With ωB97M-V/SMD//B3LYP-D4, we obtain for the aqueous cleavage of the Si-N bond of Si(NH2)F2-N(SiH3)2 (a cluster model of silicon nitride) by the HO2⁻ anion with its O-O bond intact (3 further explicit waters, etchant at 1 mol/L, associative path) (remark: this method missed its lab check; the vibrations don't confirm a saddle) a ΔEel(TS3, Si–O formation) vs. separated reactants of -71.1 kJ mol⁻¹.